Calculated properties

1. orthorhombic Hf3GaSi2 (Cmcm): DFT-r2SCAN volume 17.4 Å³ per atom